Calculated properties

1. NH4CdCl3 [#62]: r2SCAN+rVV10 cell volume per atom 14.5 Å³/atom
2. Ac2O2Se [#164], at 300 K: r2SCAN meta-GGA median phonon mean free path for heat conduction 53 nm, median vg (heat carriers) 2.0 km/s, median relaxation time τ of the heat carriers 26 ps